Formula  Case  Functional  Remark  Bader electron transfer from the defect to the bottom electrode atoms  net electrons gained by the top electrode's host atoms from the defect (QTAIM)  q_Bader of the moved O [e]  Penetration depth of the moved O into the electrode, measured from its first metal plane [Å]
short-circuited Rh(110)/Pca2_1-HfO₂(001)/Rh(110) heterostructure  8 cation planes thick, fcc Rh strained to fit the film, abrupt single-domain model, polarization counted from cubic fluorite, polarized from bottom to top, with one O moved from the film's outermost layer into the electrode at the bottom interface, one per 79 Å², neutral cell  r²SCAN+rVV10  not checked against measurements  -0.11  0.05  -0.83  0.74